superhydrous phase B (Mg10Si3O14(OH)4) (Pnnm): theory against experiment

Density
- calculated, r2SCAN: 3.31 g/cm³
- measured: 3.327 g/cm³ (superhydrous phase B, zero-pressure density)

Longitudinal speed of sound
- calculated, r2SCAN: 9.27 km/s
- measured: 9.23 km/s (superhydrous B, Hill average of single-crystal elastic constants)

Bulk modulus
- calculated, r2SCAN: 152 GPa
- measured: 132.2 GPa (superhydrous phase B, 300 K, Birch-Murnaghan fit, pressure derivative fixed at 5.8, in situ X-ray diffraction)
- measured: 132 GPa (superhydrous phase B, isothermal, P-V-T fit with K' fixed at 5.8, Au pressure scale, in situ X-ray diffraction)
- measured: 153.83 GPa (superhydrous B, Hill average of single-crystal elastic constants)
- measured: 142.6 GPa (superhydrous phase B, 300 K, pressure derivative 5.8, quartz pressure standard, diamond anvil cell compression)

Poisson's ratio
- calculated, r2SCAN: 0.23
- measured: 0.24 (superhydrous B, Hill average of single-crystal elastic constants)

Shear modulus
- calculated, r2SCAN: 99.5 GPa
- measured: 96.99 GPa (superhydrous B, Hill average of single-crystal elastic constants)

Formation energy
- calculated, r2SCAN: -2.704 eV/atom
- measured: -9328 kJ/mol, or -2.762 eV/atom (formation enthalpy, superhydrous B, 298 K, drop-solution calorimetry)

Transverse speed of sound
- calculated, r2SCAN: 5.48 km/s
- measured: 5.4 km/s (superhydrous B, Hill average of single-crystal elastic constants)